DFT results

AgMg2F5 in Cmcm, at 300 K | r²SCAN | median free path (heat carriers): 15 nm | median speed (heat carriers): 2.3 km/s | median lifetime (heat carriers): 6.6 ps
ZnBeSe2 in P3m1, at 300 K | r²SCAN | median free path (heat carriers): 110 nm | median speed (heat carriers): 2.5 km/s | median lifetime (heat carriers): 41 ps
RuBi₂CaO₈ in #10, 300 K | r²SCAN | median free path (heat carriers): 17 nm | median speed (heat carriers): 2.8 km/s | median lifetime (heat carriers): 6.3 ps
NdLiGeO₄ in #60, 600 K | r²SCAN | median free path (heat carriers): 14 nm | median speed (heat carriers): 3.1 km/s | median lifetime (heat carriers): 3.7 ps